Computed values

At the harmonic transition-state theory on rev-vdW-DF2 level, the reaction Ru(Me-amd)(CO)2* → Ru(CO)2* + Me-amd* on Ru(10-11) (Me-amd: N,N'-dimethylacetamidinate) (remark: this method missed its lab check on barriers) shows a log10 k<sub>fwd</sub> (s⁻¹) at 200 °C of 7.3, a log10 k<sub>fwd</sub> (s⁻¹) at 300 °C of 8.3, a log10 k<sub>fwd</sub> (s⁻¹) at 400 °C of 9.0 and a 300 °C reverse rate constant per site at unit coverages, log10(k/s⁻¹) of 4.2. At the B3LYP-D4/C-PCM with no outer waters level, aqueous [CuI(H2O)4]⁺ (square pyramidal, doublet) shows a copper–iodine bond length of 2.626 Å, a shortest Cu–OH2 bond length of 2.012 Å and a max. copper–water bond length r(Cu–O<sub>w</sub>) of 2.253 Å. According to r²SCAN with HSE06 band edges, a Cl<sub>C</sub> center in carbon (Fd-3m) (remark: the host's gap may be too narrow) has an E(+1/0) - E<sub>VBM</sub> of 2.62 eV, an E<sub>CBM</sub> - E(+1/0) of 2.67 eV, an E(0/-1) - E<sub>VBM</sub> of 3.75 eV and an E<sub>CBM</sub> - E(0/-1) of 1.55 eV. At the r²SCAN+rVV10 level, polar orthorhombic HfO<sub>2</sub> (space group Pca2_1) with 3.12% of the cations replaced by Sc and 1.56% of the anions replaced by F (stress-free, one quasi-random Hf31ScO63F cell, uniform polarization reversal with the polar and spacer layers swapping roles) shows a mean anion displacement relative to the cations of 0.566 Å and an average effective charge carried by an anion during switching of -1.93 e.